At the linear response in PBEsol level, Pb3Sn (P63/m) (remark: relaxed again into space group P6_3/mmc) shows an electron-phonon coupling constant λ of 1.30. According to linear response in PBEsol, Y$_{3}$Ni$_{2}$B$_{6}$ (Immm, #71) has an electron-phonon coupling constant λ of 0.38. According to linear response in r²SCAN, MgAl3 (Pm-3m) has an electron-phonon coupling constant λ of 0.39. At the linear response in r²SCAN level, TiV$_{5}$C$_{6}$ (C2/m, #12) shows an electron-phonon coupling constant λ of 0.86. According to linear response in r²SCAN, La2Rh3PdGe4 (P-4m2) has an electron-phonon coupling constant λ of 0.86. According to linear response in r²SCAN, ScWC$_{2}$ (R$\bar{3}$m, #166) has an electron-phonon coupling constant λ of 1.55. According to linear response in r²SCAN, ordered Zr$_{0.25}$Ti$_{0.75}$N (Cmmm, #65) (spin-orbit: if heavy) has an electron-phonon coupling constant λ of 0.82. At the linear response in r²SCAN level, Ti$_{3}$Ge (Pm$\bar{3}$m, #221) shows an electron-phonon coupling constant λ of 0.66. At the linear response in PBEsol level, C14 MoBe$_{2}$ (P6$_{3}$/mmc, #194) shows an electron-phonon coupling constant λ of 0.37. According to linear response in r²SCAN, Mo$_{5}$Si$_{2}$As (Fmmm, #69) (spin-orbit: if heavy) has an electron-phonon coupling constant λ of 1.12. According to linear response in r²SCAN, YTcRu (Cmcm, #63) has an electron-phonon coupling constant λ of 0.59. At the linear response in r²SCAN level, Ti$_{2}$CN (R$\bar{3}$m, #166) shows an electron-phonon coupling constant λ of 0.46. At the linear response in r²SCAN level, Zr$_{2}$Nb$_{5}$Pb (P4/mmm, #123) shows an electron-phonon coupling constant λ of 1.05. According to linear response in r²SCAN, PdAu$_{3}$Sb$_{4}$ (P$\bar{3}$m1, #164) has an electron-phonon coupling constant λ of 0.60. At the linear response in PBEsol level, Li$_{2}$Nb$_{5}$Pd (P4/nmm, #129) shows an electron-phonon coupling constant λ of 0.88. According to linear response in r²SCAN, SiB$_{4}$As$_{3}$ (P$\bar{4}$3m, #215) has an electron-phonon coupling constant λ of 0.41. At the linear response in r²SCAN level, ordered Ti$_{2}$NbGa$_{0.5}$Al$_{0.5}$H (C2, #5) (spin-orbit: if heavy) shows an electron-phonon coupling constant λ of 0.53. At the linear response in PBEsol level, Zr6N5 (P4/mmm) shows an electron-phonon coupling constant λ of 0.86. According to linear response in r²SCAN, Nb$_{6}$IrAl (Pm$\bar{3}$, #200) has an electron-phonon coupling constant λ of 0.66. According to linear response in r²SCAN, TiNb$_{2}$C$_{3}$ (I4/mmm, #139) has an electron-phonon coupling constant λ of 0.68. At the linear response in r²SCAN level, Ti3SiC2 (P63/mmc) shows an electron-phonon coupling constant λ of 0.39. According to linear response in r²SCAN, Tb2ScSe3 (P-3m1) has an electron-phonon coupling constant λ of 0.99. At the linear response in PBEsol level, TiVC$_{2}$ (R$\bar{3}$m, #166) shows an electron-phonon coupling constant λ of 0.48. At the linear response in r²SCAN level, Ti$_{2}$NbCN$_{2}$ (P$\bar{3}$m1, #164) shows an electron-phonon coupling constant λ of 0.61.